Simulation summary

[r2SCAN+rVV10] polar orthorhombic (Pca21) ZrO2 with Ge on 3.12% of the cation sites and Ti on 3.12% of the cation sites, stress-free, one quasi-random Zr30GeTiO64 cell, single domain, axis 1 the long one and 3 along the polarization as counted from fluorite (remark: not checked against measurements): piezoelectric stress coefficient e33 = -2.04 C/m2, piezoelectric stress coefficient e31 = -2.68 C/m2, piezoelectric stress coefficient e32 = -2.39 C/m2, piezoelectric stress coefficient e15 = -0.45 C/m2, piezoelectric stress coefficient e24 = 0.90 C/m2
[LDA] ZrO2 (polar orthorhombic Pca2₁) doped with Sr on 3.12% of the cation sublattice and charge-balanced by vacancies on 1.56% of O sites, Zr31SrO63 SQS (one configuration), (001) film, in-plane strain +3% biaxial, single domain, long axis labelled 1, polarization axis labelled 3 with its sense taken from the fluorite parent (remark: not checked against measurements): piezoelectric stress coefficient e33 = -2.53 C/m2, piezoelectric stress coefficient e31 = -2.91 C/m2, piezoelectric stress coefficient e32 = -2.33 C/m2, piezoelectric stress coefficient e15 = -0.60 C/m2, piezoelectric stress coefficient e24 = 0.46 C/m2
[HSE] Al0.67Sc0.33N (wurtzite), Mg content 4.17% and Si content 4.17% of cation sites, stress-free, Al28Sc16Si2Mg2N48 SQS supercell, one configuration, monodomain (remark: not checked against measurements): piezoelectric stress coefficient e33 = 2.46 C/m2, piezoelectric stress coefficient e31 = -0.70 C/m2, piezoelectric stress coefficient e15 = -0.25 C/m2, effective e31 of a clamped film = -2.28 C/m2
[GGA-PBEsol] ZrO2 (polar orthorhombic Pca2₁) doped with B on 6.25% of the cation sublattice and charge-balanced by vacancies on 1.56% of O sites, zero stress, single Zr30B2O63 SQS, single domain, axis 1 ∥ long axis, axis 3 ∥ P (fluorite reference) (remark: not checked against measurements): piezoelectric stress coefficient e33 = -0.61 C/m2, piezoelectric stress coefficient e31 = -0.94 C/m2, piezoelectric stress coefficient e32 = -1.29 C/m2, piezoelectric stress coefficient e15 = -0.16 C/m2, piezoelectric stress coefficient e24 = 0.67 C/m2
[GGA-PBEsol] wurtzite GaN with In on 25% of the cation sites, stress-free, one quasi-random Ga36In12N48 cell, single domain (remark: not checked against measurements): piezoelectric stress coefficient e33 = 0.89 C/m2, piezoelectric stress coefficient e31 = -0.48 C/m2, piezoelectric stress coefficient e15 = -0.33 C/m2, effective e31 of a clamped film = -0.74 C/m2
[LDA] polar orthorhombic (Pca21) Hf0.5Zr0.5O2, (111) film at 0% biaxial strain, one quasi-random Hf16Zr16O64 cell, single domain, axis 1 the long one and 3 along the polarization as counted from fluorite (remark: not checked against measurements): piezoelectric stress coefficient e33 = -1.61 C/m2, piezoelectric stress coefficient e31 = -1.23 C/m2, piezoelectric stress coefficient e32 = -1.52 C/m2, piezoelectric stress coefficient e15 = -0.17 C/m2, piezoelectric stress coefficient e24 = 0.74 C/m2
[r²SCAN] wurtzite AlN doped with 16.7% La on the cation sites, with the dopants aligned in continuous columns along the c axis, single-domain configuration, supercell of Al40La8N48, σij = 0 for all components (remark: not checked against measurements): piezoelectric stress coefficient e33 = 0.86 C/m2, piezoelectric stress coefficient e31 = -0.47 C/m2, piezoelectric stress coefficient e15 = -0.52 C/m2, effective e31 of a clamped film = -0.69 C/m2
[r²SCAN] AlN (wurtzite), Zn content 8.33% and Zr content 8.33% of cation sites, film orientation (0001), 0% biaxial strain, single quasi-random Al40Zn4Zr4N48 supercell, mono-domain (remark: not checked against measurements): piezoelectric stress coefficient e33 = 1.70 C/m2, piezoelectric stress coefficient e31 = -0.64 C/m2, piezoelectric stress coefficient e15 = -0.32 C/m2, effective e31 of a clamped film = -1.23 C/m2
[LDA] wurtzite GaN with B on 16.7% of the cation sites, (0001) film at 0% biaxial strain, one quasi-random Ga40B8N48 cell, single domain (remark: not checked against measurements; functionals disagree widely): piezoelectric stress coefficient e33 = -1.17 C/m2
[r²SCAN] HfO2 (polar orthorhombic Pca2₁) doped with Ba on 9.38% of the cation sublattice and charge-balanced by vacancies on 4.69% of O sites, zero stress, single Hf29Ba3O61 SQS, single domain, axis 1 ∥ long axis, axis 3 ∥ P (fluorite reference) (remark: not checked against measurements; a more distorted form of the stress-free polar phase is lower): piezoelectric stress coefficient e33 = -1.72 C/m2, piezoelectric stress coefficient e31 = -2.07 C/m2, piezoelectric stress coefficient e32 = -1.88 C/m2, piezoelectric stress coefficient e15 = -0.34 C/m2, piezoelectric stress coefficient e24 = 0.30 C/m2
[LDA] wurtzite-type GaN, single-domain (0001) epitaxial film, -1% in-plane biaxial strain (remark: not checked against measurements): piezoelectric stress coefficient e33 = 0.71 C/m2, piezoelectric stress coefficient e31 = -0.56 C/m2, piezoelectric stress coefficient e15 = -0.37 C/m2, effective e31 of a clamped film = -0.74 C/m2
[HSE] wurtzite AlN:Zr with 6.25% cation-site substitution and 2.08% of cation sites vacant for charge compensation, stress-free, Al44Zr3N48 SQS supercell, one configuration, monodomain (remark: not checked against measurements): piezoelectric stress coefficient e33 = 2.13 C/m2, piezoelectric stress coefficient e31 = -0.61 C/m2, piezoelectric stress coefficient e15 = -0.28 C/m2, effective e31 of a clamped film = -1.38 C/m2